DFT results

| Compound | Symmetry | Case | Functional | Remark | Result |
|---|---|---|---|---|---|
| tetragonal Pb2Hg3SeTe4 | I4mm | - | r2SCAN meta-GGA | - | mass density 8.761 g/cm^3; mean nearest-neighbor separation 2.930 Å; lattice constant a 4.472 Å; lattice parameter c 30.43 Å; average distance from the Hg site to the atoms in its nearest-neighbour shell 3.061 Å |
| Sr2AgAuBi2 | P-4m2 | +1% uniaxial strain along [100] | PET-OMat-S (machine-learned potential) | - | volume per atom 31.3 Å^3/atom |
| tetragonal FeCoAl2 | P4/mmm | - | DFT (PBEsol) | - | bulk modulus 192 GPa |
| Fe4Ni5Pt | Amm2 | - | EAM (force field) | - | lowest optical phonon frequency at Γ (imaginary shown as negative) 99.04 1/cm |
| triclinic C10H8Cl2AgI2N2 | P-1 | -3.6% equibiaxial strain in (001) | HSE06+D3(BJ) | - | volume per atom 12.8 Å^3/atom |
| monoclinic Hf2ReS3Se3 | Cm | +0.5% equibiaxial strain in (001) | r²SCAN+D3(BJ) | - | longest S bond length in the first coordination shell 2.604 Å; ε⊥ (normal to the (001) plane) -0.174 % |
| CH8N4O4S | P-1 | at 0.5 GPa | r²SCAN+D3(BJ) | doubtful | hole conductivity effective mass (directional harmonic mean) 4.811 mₑ |
| monoclinic Ni3Te4 | C2/m | - | DFT-LDA | doubtful: it includes the strain energy of another functional's geometry | ΔHf -0.24 eV atom⁻¹ |
| orthorhombic Rh4Ni2Pd3 | Immm | - | MACE-MPA-0 (machine-learned potential) | - | polycrystalline shear modulus in the Voigt-Reuss-Hill approximation 84.57 GPa; aggregate Young's modulus Y (VRH) 221.9 GPa; Voigt-Reuss-Hill Poisson ratio ν_VRH 0.312; longitudinal acoustic velocity (polycrystalline average) 5.258 km s⁻¹; polycrystalline transverse sound velocity 2.747 km s⁻¹; Debye temperature (elastic) 379.9 K |
| monoclinic RhNiSi3Ge | Cm | - | DFT (PBEsol) | - | theoretical E_gap 0.00 eV |
| orthorhombic TiNbW2Al12 | Pmmm | +1.5% uniaxial strain parallel to [100] | SCAN | - | mean density of states in a window of roughly ±0.4 eV centred on EF 0.316 states/eV per atom |
| tetragonal Ti5ZnGa2 | I4/mmm | - | r2SCAN meta-GGA | - | ΔHf -0.32 eV atom⁻¹ |